initially bare Rh(111), after adsorbing 1.3 Cl per nm², 0.75 nm² cell
functional: RPBE//r2SCAN+rVV10
remark: its electronic state is in doubt; r2SCAN+rVV10 missed its lab check on level shifts; r2SCAN+rVV10's magnetism here may be an artefact
surface work function: 4.94 eV
work function shift with respect to the unmodified surface: -0.05 eV

cod/Ir(100), 1.86 nm² cell, cod: 1,5-cyclooctadiene
functional: rev-vdW-DF2
surface work function at 0.5 adsorbates/nm²: 5.07 eV
average net Bader charge on each adsorbate at 0.5 nm^-2: -0.09 e
surface work function at 1.1 adsorbates/nm²: 4.56 eV
average net Bader charge on each adsorbate at 1.1 nm^-2: -0.16 e
surface work function at 1.6 adsorbates/nm²: 4.22 eV
average net Bader charge on each adsorbate at 1.6 nm^-2: -0.23 e

Co in P6$_3$/mmc, #194, unsupported 1.19-nm-thick nanosheet with (0001) faces, made, slab of 6 atomic layers, ordered H adlayer (9.6 atoms/nm²) on the top surface
functional: RPBE on rescaled PBEsol geometries
remark: this method missed its lab check on elements' work functions
average work function of the top and bottom surfaces: 4.77 eV

tungsten carbide (WC) in P$\bar{6}$m2, #187, unsupported 3.03-nm-thick nanosheet with (10$\bar{1}$0) faces, made, C-terminated upper face, dissimilar lower face, 24 atomic layers
functional: PBEsol on rescaled r2SCAN geometries
remark: this method missed its lab check on elements' work functions
average work function of the top and bottom surfaces: 5.39 eV

niobium silicide (NbSi$_2$) in P6$_2$22, #180, unsupported 1.2-nm-thick nanosheet with (10$\bar{1}$0) faces, made, 17-layer slab, Si-terminated on both sides, outermost Si–Si interlayer spacing 0.66 Å before relaxation
functional: RPBE on rescaled r2SCAN geometries
remark: this method missed its lab check on elements' work functions
WF: 4.32 eV